DFT results

With r²SCAN, we obtain for substitutional Au paired with substitutional S (Au$_{\mathrm{Si}}$–S$_{\mathrm{Si}}$) in c-Si (total magnetic moment 2 μB for q = +1 and 1 μB for q = 0) (remark: the spin is unsure) a mass-weighted structural difference ΔQ = (Σ m$_i$ ΔR_i²)^½ between charge states +1 and 0 of 2.27 amu^½ Å and a max. atomic displacement, +1/0 of 0.12 Å. With HSE06, we obtain for Ag incorporated on the Mg sublattice (Ag$_{\mathrm{Mg}}$) in periclase (MgO) (total magnetic moment 1 μB for q = +2 and 2 μB for q = +1) a mass-weighted structural difference ΔQ = (Σ m$_i$ ΔR_i²)^½ between charge states +2 and +1 of 1.30 amu^½ Å and a max. atomic displacement, +2/+1 of 0.13 Å. With DD-r2SCAN, we obtain for Mn incorporated on the Ga sublattice paired with a N vacancy (Mn$_{\mathrm{Ga}}$–V$_{\mathrm{N}}$) in wurtzite GaN (total magnetic moment 5 μB for q = 0 and 4 μB for q = -1) a mass-weighted structural difference ΔQ = (Σ m$_i$ ΔR_i²)^½ between charge states 0 and -1 of 2.82 amu^½ Å and a max. atomic displacement, 0/-1 of 0.21 Å. Calculations on Ti incorporated on the Hf sublattice paired with an O vacancy (Ti$_{\mathrm{Hf}}$–V$_{\mathrm{O}}$) in monoclinic HfO$_2$ in P2$_1$/c (3-coordinate O site, mean O–Hf bond length 2.08 Å, spin-only moments 2 μB (charge 0) and 1 μB (charge -1), charge -1 in a higher-lying local minimum) with HISS yield a mass-weighted structural difference ΔQ = (Σ m$_i$ ΔR_i²)^½ between charge states 0 and -1 of 3.24 amu^½ Å and a max. atomic displacement, 0/-1 of 0.18 Å.